Computed values

crystal & symmetry & system & functional & remark & result \\
\hline
Hf4Si2CN & P-3m1 & - & optB86b-vdW & - & electronic DOS in a window of about ±0.2 eV centered on the Fermi energy 0.342 states/eV per atom \\
Se$_2$SnTe$_2$Zr & Cm & -3.6% equibiaxial strain in (100), other strain components zero & HSE06+D3(BJ) & - & electronic DOS in a window of about ±0.2 eV centered on the Fermi energy 0.162 states/eV per atom \\
Hf$_2$Ir$_4$MgZn & I4/mmm & - & DFT-PBEsol & - & electronic DOS in a window of about ±0.2 eV centered on the Fermi energy 0.183 states/eV per atom \\
Po$_3$Sc$_4$Te & Pm-3m & - & mBEEF & - & electronic DOS in a window of about ±0.2 eV centered on the Fermi energy 0.849 states/eV per atom \\
Ta6VRu & I4/mmm & - & optB86b-vdW & - & electronic DOS in a window of about ±0.2 eV centered on the Fermi energy 0.963 states/eV per atom \\
N$_4$Ta$_2$TiZr & Pmm2 & -2% biaxial strain parallel to (001) & DFT-PBEsol & - & electronic DOS in a window of about ±0.2 eV centered on the Fermi energy 0.358 states/eV per atom; strain-induced change in total energy 18.43 meV atom⁻¹; mean in-plane stress σ$_∥$ (positive = tensile) -14.35 GPa \\
Co$_2$Fe$_2$Mn$_3$ & R3m & - & DFT-PBEsol & - & electronic DOS in a window of about ±0.2 eV centered on the Fermi energy 1.480 states/eV per atom \\
F$_6$PtTa & C2/m & -1.2% biaxial strain parallel to (100) & TASK & - & electronic DOS in a window of about ±0.2 eV centered on the Fermi energy 0.499 states/eV per atom \\
α-ThSi2-type LaSi2 & I41/amd & - & LAK & - & electronic DOS in a window of about ±0.2 eV centered on the Fermi energy 0.411 states/eV per atom \\
germanium monosulfide & Imma & external pressure of 6 GPa & PBEsol+D3(BJ)+SOC & - & electronic DOS in a window of about ±0.2 eV centered on the Fermi energy 0.056 states/eV per atom \\
tungsten diphosphide & Cmc2$_1$ & strained +2.4% in shear between [100] and [001] & DFT-HSE06 & - & electronic DOS in a window of about ±0.2 eV centered on the Fermi energy 0.120 states/eV per atom \\
C$_2$SiTa & Pmm2 & - & DFT-r2SCAN & - & electronic DOS in a window of about ±0.2 eV centered on the Fermi energy 0.304 states/eV per atom; Fermi-surface average of v$_F$ 4.545 10⁵ m/s \\
L12 Ni$_3$Sn & Pm-3m & +0.5% biaxial strain parallel to (001) & PBEsol+SOC & doubtful: the average over energy may be far from the value at the Fermi level itself, and can even change the other way & electronic DOS in a window of about ±0.2 eV centered on the Fermi energy 0.705 states/eV per atom \\
CoPt6Ni & P4/mmm & - & HISS & - & electronic DOS in a window of about ±0.2 eV centered on the Fermi energy 0.469 states/eV per atom; spin polarization near the Fermi level 7.74 %; largest on-site spin moment 2.532 Bohr magnetons \\
V2Fe2PtNi3 & I4mm & on the lattice of Mn2Fe2PtNi3 & DFT-PBEsol & - & electronic DOS in a window of about ±0.2 eV centered on the Fermi energy 0.797 states/eV per atom; spin polarization near the Fermi level 0.10 %; G$_{VRH}$ 116.4 GPa; Young's modulus (Voigt–Reuss–Hill average) 303.4 GPa; elastic modulus C$_{11}$ 325.7 GPa; elastic modulus C$_{12}$ 224.3 GPa \\
ZnInGeAs3 & Cm & -1.5% biaxial strain in the (001) plane & DFT-r2SCAN & - & electronic DOS in a window of about ±0.2 eV centered on the Fermi energy 0.011 states/eV per atom; strain-induced change in total energy 4.104 meV atom⁻¹; mean in-plane stress σ$_∥$ (positive = tensile) -1.795 GPa \\